Calculated properties

Calculations on a V<sub>Zn</sub><sup>×</sup> center (site 1 of 3) in Ca<sub>2</sub>Zn<sub>4</sub>GeSi<sub>3</sub> in P-4m2, #115 (30-atom cell, from the pure elements) with r²SCAN+D3(BJ) yield a formation energy of 1.24 eV.
Calculations on a neutral Ag vacancy in Sc6CoAg2 in Amm2 (27-atom cell, from the pure elements) with DFT (PBEsol) yield a formation energy of 1.38 eV.
With rVV10, we obtain for a neutral W vacancy (site 2 of 3) in W3MoSeTe7 in P3m1 (36-atom cell, from the pure elements) a formation energy of 2.39 eV.
Calculations on a V<sub>Hf</sub><sup>×</sup> center in HfCo<sub>3</sub>Al<sub>2</sub> in P-3m1, #164 (36-atom cell, from the pure elements) with hybrid DFT (HSE06) (remark: doubtful: it includes the strain energy of another functional's geometry) yield a formation energy of 3.60 eV.
Calculations on a V<sub>Ru</sub><sup>×</sup> center (8-fold site) in Ru<sub>2</sub>RhNi<sub>2</sub>Al<sub>5</sub> in P4mm, #99 (40-atom cell, from the pure elements) with rev-vdW-DF2 (remark: doubtful: it includes the strain energy of another functional's geometry) yield a formation energy of 1.23 eV.
Calculations on a H<sub>i</sub><sup>×</sup> center in HfZrN<sub>2</sub>O in I4mm, #107 (25-atom cell, from the pure elements) with r²SCAN+rVV10 yield a formation energy of 1.77 eV.
With PET-OMat-S (machine-learned potential), we obtain for a neutral Fe-on-Ni antisite (site 4 of 4) in Fe4CoNi7 in P-1 (24-atom cell, from the pure elements) a formation energy of 0.09 eV.
With MACE-MPA-0 (machine-learned potential), we obtain for a Zn<sub>Ru</sub><sup>×</sup> center in TiRuZn in I4mm, #107 (27-atom cell, from the pure elements) a formation energy of 0.98 eV.